crystal  symmetry  system  method  remark  work function [eV]
trigonal TiPI  No. 156  isolated sheet, 3-layer  DFT (LDA)  doubtful  3.8